lanthanum nickel phosphide LaNi2P2 (#139), +2% uniaxial strain along [110], other dimensions held | DFT-PBEsol | electronic DOS in a window of about ±0.2 eV centered on the Fermi energy 0.397 states/eV per atom
ordered Mg0.5Zn0.5F2 (#65), +0.8% uniaxial strain along [010] | PET-MAD-S 1.6 (machine-learned potential) | cell volume per atom 11.2 Å³/atom
Cs3BrI2 (I4/mmm), -2.25% biaxial strain in the (001) plane, other dimensions held | DFT-r2SCAN | strain energy per atom 5.586 meV/atom | average in-plane stress (σxx + σyy)/2 (tensile > 0) -0.735 GPa
lead titanium ruthenium oxide Pb2TiRuO6 (#25), +0.8% biaxial strain in the (001) plane | DFT-HSE06 | largest local spin magnetic moment μ_spin 1.093 μ_B
sodium lanthanum manganese fluoride NaLaMn2F8 (#97) | PBE+U | cell volume per atom 14.2 Å³/atom
ordered WS1.5Se0.5 (#156), +3% uniaxial strain along [11-20] | HSE06@PBE | computed band gap 1.25 eV
zirconium tin sulfide ZrSnS4, free-standing 2D crystal | DFT (LDA) | EA 6.49 eV
β-gallium oxide (#12), +2.4% biaxial strain in the (001) plane | DFT-PBEsol | lattice constant a 12.57 Å | lattice parameter b 3.123 Å | cell parameter along the c axis 5.741 Å | density 5.697 g cm⁻³ | average distance from each atom to its closest neighbor 1.879 Å | min. O–1NN distance 1.843 Å; vs measured: Ga2O3 (C2/m): a = 4.982, c = 13.433 Å (298 K, on the paper's own axes); unstrained Ga2O3 (β, C2/m): density = 5.88 g/cm³ (X-ray density)